Calculated properties

At the r2SCAN-D4/SMD//B3LYP-D4 level, the aqueous cleavage of the Si-Ge bond of Si(GeH3)(OH)2-GeH3 (a cluster model of SiGe) by HF2⁻ (4 further explicit waters, etchant at 1 mol/L, associative path) (remark: this method missed its lab check) shows a ΔG_RC relative to isolated reactants (T = 25 °C) of 2.8 kJ/mol, a ΔG‡(TS1) vs. separated reactants (Si–F formation, 25 °C) of 36.8 kJ/mol, a Gibbs free energy of the first intermediate (adduct) relative to the separated reactants at 25 °C of 21.4 kJ/mol, a ΔG of TS2 vs. separated reactants (Si–Ge cleavage, 25 °C) of 26.9 kJ/mol, a Gibbs energy of the 2nd intermediate with respect to the infinitely separated reactants at 25 °C (bond ruptured, new group attached to the centre) of 5.4 kJ/mol and a ΔG(separated reactants → TS3) at 25 °C with 2 H transfers in TS3 of 0.9 kJ/mol.
At the ωB97M-V/C-PCM//B3LYP-D4 level, H₃O⁺-assisted hydrolysis of SiF₃–NHBH₂ (a cluster mimicking SiBN) at the Si–N bond in water (extra explicit waters: 3, etchant: 1 M, mechanism: associative) (remark: this method missed its lab check; probably too high, as the hydronium must stay beside the bond) shows a ΔG_RC relative to isolated reactants (T = 25 °C) of 43.7 kJ/mol, a ΔG‡(TS1) vs. separated reactants (Si–O formation, 25 °C) of 74.9 kJ/mol, a Gibbs free energy of the first intermediate (adduct) relative to the separated reactants at 25 °C of 73.7 kJ/mol, a Gibbs free energy of TS2 (Si–O bond formation) relative to the separated reactants at 25 °C of 113.0 kJ/mol, a Gibbs energy ΔG of the 2nd intermediate (addition complex) relative to the infinitely separated reactants at 25 °C of 95.6 kJ/mol and a Gibbs energy ΔG of transition state 3 (hydrogen transfer step) with respect to infinitely separated reactants at 25 °C of 93.4 kJ/mol.
At the PBE0-D3(BJ)/SMD//B3LYP-D4 level, the aqueous oxidation of the Ge-Ge bond of Ge(OH)F2-GeH3 (a cluster model of germanium) by HO2⁻ (3 further explicit waters, etchant at 1 mol/L, multistep oxidation) (remark: this method missed its lab check) shows a ΔG_RC relative to isolated reactants (T = 25 °C) of -10.8 kJ/mol, a TS1 Gibbs energy minus the sum of the isolated reactant Gibbs energies (Ge-O formation, Ge-Ge scission, T = 25 °C) of 26.1 kJ/mol, a G_INT − ΣG(isolated reactants) at 25 °C for the bond-broken intermediate with the vacated site unoccupied of -22.1 kJ/mol, a Gibbs energy of the second transition state relative to the separated reactants (Ge-O forms and O-O breaks, 25 °C) of 41.6 kJ/mol and a relative Gibbs energy of the post-reaction complex (25 °C, separated reactants as zero) of -401.7 kJ/mol.
At the ωB97M-V/SMD//B3LYP-D4 level, the aqueous reaction of HCl with the In-silicate model cluster [In(OH)₃-OSi(OH)₃]⁻ to break the In-O bond (via initial addition of the incoming ligand to the metal, 1 M etchant as a preformed complex, 3 added explicit waters) (remark: this method missed its lab check; includes the metal's uptake of water; the metal may hold too few waters; forms with a further bridge, which can be much lower, were left out) shows a ΔG_RC relative to isolated reactants (T = 25 °C) of -65.3 kJ/mol and a G(TS2, 2 H transfers) − G(separated reactants) at 25 °C of -47.9 kJ/mol.
At the ωB97M-V/C-PCM//B3LYP-D4 level, Si-H scission in the SiGe cluster model Si(GeH₃)₃-H by H2O, assisted by H₃PO₄, in water (microsolvated by 3 additional H2O, c(etchant) = 1 mol/L, direct path without an adduct) (remark: this method missed its lab check) shows a ΔG_RC relative to isolated reactants (T = 25 °C) of 37.8 kJ/mol, a free energy change at 25 °C from the separate reactants to the transition state for Si-O bond making, Si-H bond breaking and 4 H transfers of 159.5 kJ/mol and a relative Gibbs energy of the post-reaction complex (25 °C, separated reactants as zero) of -4.0 kJ/mol.
At the PBE0-D3(BJ)/SMD//B3LYP-D4 level, the SiHF-Si bond along an edge of a ten-atom silicon cage with H caps, as on Si(100), under aqueous H₂O₂/NH₃ oxidation (nonconcerted oxidation, 3 additional explicit H₂O, 1 M preformed etchant complex) (remark: this method missed its lab check) shows a ΔG_RC relative to isolated reactants (T = 25 °C) of 31.2 kJ/mol, a Gibbs free energy of the intermediate (adduct) relative to the separated reactants at 25 °C of 8.1 kJ/mol, a free energy of the second transition state (Si–O bond forming, Si–Si and O–O bonds breaking, hydrogen transfer) with respect to the isolated reactants at 25 °C of 15.1 kJ/mol and a relative Gibbs energy of the post-reaction complex (25 °C, separated reactants as zero) of -471.5 kJ/mol.
At the ωB97M-V/SMD//B3LYP-D4 level, the aqueous cleavage of the Al-N bond of AlCl2(H2O)-NH2 (a cluster model of AlN) by HF (3 further explicit waters, etchant at 1 mol/L, a path on which the metal first binds the new group) (remark: this method missed its lab check; includes the metal's uptake of water; the metal may hold too few waters) shows a ΔG_RC relative to isolated reactants (T = 25 °C) of -20.1 kJ/mol, a ΔG‡(TS1) vs. separated reactants (Al–F formation, 25 °C) of 36.1 kJ/mol, a Gibbs free energy of the intermediate (bond intact, new non-water ligand on the metal) relative to the separated reactants at 25 °C of -48.8 kJ/mol, a free energy of the second transition state (Al–N bond breaking and hydrogen transfer) with respect to the isolated reactants at 25 °C of 8.6 kJ/mol and a relative Gibbs energy of the post-reaction complex (25 °C, separated reactants as zero) of -45.5 kJ/mol.
According to ωB97M-V/C-PCM//B3LYP-D4, H₂O₂-mediated Ga-N cleavage of cluster GaCl₂(H₂O)-NHGa(OH)₂(H₂O) (modelling GaN) in aqueous solution, O-O bond kept (3 additional explicit H₂O, etchant at 1 mol L⁻¹, path starting with binding of the new group at the metal center) (remark: this method missed its lab check; includes the metal's uptake of water; the metal may hold too few waters; forms with a further bridge, which can be much lower, were left out) has a ΔG_RC relative to isolated reactants (T = 25 °C) of 2.8 kJ/mol, a Gibbs free energy difference ΔG at 25 °C of transition state 1 (Ga-O formation accompanied by H transfer) with respect to the sum of the isolated reactants of 18.3 kJ/mol, a Gibbs free energy of the intermediate (bond intact, new non-water ligand on the metal) relative to the separated reactants at 25 °C of -4.2 kJ/mol, a ΔG of TS2 vs. separated reactants (Ga–N cleavage, 25 °C) of 63.4 kJ/mol and a relative Gibbs energy of the post-reaction complex (25 °C, separated reactants as zero) of -1.3 kJ/mol.